According to r²SCAN molecular dynamics, one impact of a neutral 15 eV Ar atom on Si(100)-(2×1), with one H on each dimer atom (incident along the normal, aimed at a point 0.1 Å from the middle of the widest gap between the top atoms, on a line that passes 1.91 Å from Si 1.2 Å below the top and 0.15 Å from Si 2.5 Å below the top, slab at 0 K, depths below the host's highest atom, negative above it) (remark: one trajectory, not a mean) has a projectile kinetic energy at 1.3 fs of 15.02 eV, a projectile kinetic energy at 8.9 fs of 14.98 eV, a projectile kinetic energy at 16.6 fs of 14.83 eV, a projectile kinetic energy at 24.3 fs of 14.26 eV, a projectile kinetic energy at 32.3 fs of 12.27 eV and a projectile kinetic energy at 41.5 fs of 7.30 eV. According to r²SCAN molecular dynamics, one impact of a neutral 25 eV Ar atom on α-quartz SiO2(0001) with 9.7 geminal silanols per nm², after adding 2.8 HF per nm² (incident along the normal, on a line that passes 1.49 Å from H 2.4 Å above the top and 1.65 Å from O 1.6 Å above the top, slab at 0 K, depths below the host's highest atom, negative above it) (remark: the total energy wasn't well conserved; one trajectory, not a mean) has a projectile kinetic energy at 38.4 fs of 10.06 eV, a projectile kinetic energy at 39.9 fs of 8.33 eV, a projectile kinetic energy at 81.2 fs of 0.50 eV, a projectile kinetic energy at 158.7 fs of 0.57 eV, a projectile kinetic energy at 250.9 fs of 1.01 eV and a projectile kinetic energy at 304.8 fs of 1.05 eV. According to r²SCAN molecular dynamics, one impact of a neutral 25 eV Ar atom on ruthenium (0001) after deposition of 15.9 O per nm² onto the bare surface (incident along the normal, on a line that passes 0.79 Å from O 1.2 Å above the top and 0.77 Å from Ru at the top, slab at 0 K, depths below the host's highest atom, negative above it) (remark: one trajectory, not a mean) has a projectile kinetic energy at 56.9 fs of 2.97 eV, a projectile kinetic energy at 71.9 fs of 3.67 eV, a projectile kinetic energy at 86.9 fs of 3.86 eV and a projectile kinetic energy at 101.7 fs of 3.86 eV. At the r²SCAN molecular dynamics level, one impact of a neutral 35 eV Ar atom on adsorbate-free MgO(100) (incident along the normal, aimed at a point 0.1 Å from the highest atom, which is O, on a line that passes 0.09 Å from O at the top and 0.10 Å from Mg 2.1 Å below the top, slab at 0 K, depths below the host's highest atom, negative above it) (remark: the total energy wasn't well conserved; one trajectory, not a mean) shows a projectile kinetic energy at 1 fs of 35.03 eV, a projectile kinetic energy at 6 fs of 34.92 eV, a projectile kinetic energy at 11 fs of 33.75 eV, a projectile kinetic energy at 16.3 fs of 26.55 eV, a projectile kinetic energy at 19.9 fs of 17.16 eV and a projectile kinetic energy at 23.9 fs of 9.06 eV.